We ran r2SCAN on Cu2Ag7 [C2/m] and found that its interband contribution to ε_2 at 0.5 eV is 24, its interband contribution to ε_2 at 0.75 eV is 8.2, its interband contribution to ε_2 at 1 eV is 3.2, its interband contribution to ε_2 at 1.25 eV is 1.6, its interband contribution to ε_2 at 1.5 eV is 0.92 and its interband contribution to ε_2 at 2 eV is 1.2. When rhombohedral AlNb₃As₆O₂₄ [R3] is calculated with r2SCAN, the ΔE_hull is 0.0 meV/atom, the cohesive energy is 5.13 eV/atom and the density is 3.72 g/cm^3. When monoclinic Al₂Au₃Cu [C2/m] is calculated with r2SCAN, the unscreened plasma frequency is 5.76 eV, the root mean square (RMS) electron velocity on the Fermi surface is 8.60 ×10⁵ m/s, the product of electrical resistivity ρ and carrier mean free path λ is 13.5 ×10⁻¹⁶ Ω m², the minimum plasma energy ħω_p is 5.39 eV, the max. plasma freq. is 5.97 eV and the ρλ product along the best axis is 12.5 ×10⁻¹⁶ Ω m². We ran r2SCAN on orthorhombic BeRbF₃ [P2₁2₁2₁] and found that its nearest-neighbour Be–F distance is 1.51 Å and its nearest-neighbour Rb–F distance is 2.76 Å. We ran r2SCAN on monoclinic InRuPa [C2/m] and found that its Pa 6d orbital occupancy per atom is 3.0, its centroid of the occupied Pa 6d PDOS (E_F = 0) is -2.89 eV, its Pa 5f orbital occupancy per atom is 1.7, its centroid of the occupied Pa 5f PDOS (E_F = 0) is -1.89 eV, its Ru 4d orbital occupancy per atom is 7.1 and its centroid of the occupied Ru 4d PDOS (E_F = 0) is -3.00 eV. We ran r2SCAN on tetragonal MnMo₈ [I4/mmm] and found that its average atomic basin volume of molybdenum from Bader analysis is 15.8 Å3 and its average atomic basin volume of manganese from Bader analysis is 12.4 Å3. When Sm2Al3Ge4 [Cmce] is calculated with r2SCAN, the elastic constant C44 is 62.9 GPa, the elastic constant C55 is 43.8 GPa and the elastic constant C66 is 48.4 GPa. When C30H18N4O6 [P1] is calculated with r2SCAN+rVV10, the energy offset between the first and second valence bands is 0.14 eV.